How well do first-principles methods describe Gd2SiO5 (P21/c)?

### Band gap
| source | value | notes |
|---|---|---|
| r2SCAN+rVV10 | 4.82 eV | calculated |
| DFT-r2SCAN | 4.76 eV | calculated |
| DFT-HSE06 | 6.50 eV | calculated |
| measured | 5.95 eV | monoclinic, single crystal |

### Lattice thermal conductivity at 300 K
| source | value | notes |
|---|---|---|
| DFT-r2SCAN | 1.8 W/(m K) | calculated |
| measured | 3 W/(m K) | thermal conductivity, monoclinic P, single crystal |

### Density
| source | value | notes |
|---|---|---|
| DFT-r2SCAN | 6.77 g/cm³ | calculated |
| r2SCAN+rVV10 | 6.85 g/cm³ | calculated |
| measured | 6.71 g/cm³ | 298 K, Ce-activated |
| measured | 6.7 g/cm³ | scintillator |